Formula & Symmetry & Method & Computed electronic band gap [eV] \\
\hline
Ag$_{11}$Cu$_4$Ta$_4$SbTe$_{20}$ & P-4, #81 & HSE06 & 0.00 \\
AgBe6Au11O24 & P-1 & DD-r2SCANH with spin-orbit coupling & 2.39 \\
Sr$_4$Ca$_2$CuNi$_4$O$_{15}$ & C2, #5 & HSE06 & 0.13 \\
Fe$_2$Pt$_4$Si & P4/mmm, #123 & r2SCAN & 0.00 \\
Li2CuCl4 & Imma & HSE06 & 1.93 \\
Pt2BP7F24 & R3m & G0W0 with spin-orbit coupling & 5.98 \\
Mg$_7$Ge$_9$O$_{24}$ & R3, #146 & HSE06 & 3.41 \\
GaGeSi4Se & P-3m1 & HSE06 & 1.30 \\
mercuric molybdate & C2/c, #15 & DD-r2SCANH with spin-orbit coupling & 4.12 \\
Ag$_7$(SeO$_4$)$_4$ & C2, #5 & r2SCAN & 0.00 \\
Ba$_2$PaAs$_3$ & C2/m, #12 & an optimally tuned hybrid with spin-orbit coupling & 1.20 \\
Sr$_{10}$Sb$_2$Te$_7$ & I-4m2, #119 & an optimally tuned hybrid with spin-orbit coupling & 1.34 \\
Cs$_2$AlAsS & Pbam, #55 & HSE06+D3 & 2.38 \\
Cs$_7$K$_2$Ag$_3$As$_2$I$_6$ & R-3m, #166 & HSE06 & 2.15 \\
Mg$_3$In$_2$Cl$_8$ & P6$_3$mc, #186 & HSE06 & 3.90 \\
manganese orthoarsenate & P2$_1$/c, #14 & r2SCAN+U & 2.08 \\